Computed values

r2SCAN meta-GGA run on SnGeC (space group F222, #22) (remark: doubtful: the cell and its end members may not have kept one structure) finished: Ge2C–Sn2C mixing energy (I-4m2 endmembers as reference) = 106.5 meV atom⁻¹